cubic NiSi2 (Fm-3m), substitutional Ge impurity at the Si site, substitution level 1/16; SCAN; DOS within ~0.4 eV of E_F 0.275 states/eV per atom
C15 Rh2Y; PBEsol (remark: doubtful: the average over energy may be far from the value at the Fermi level itself, and can even change the other way); DOS within ~0.4 eV of E_F 0.701 states/eV per atom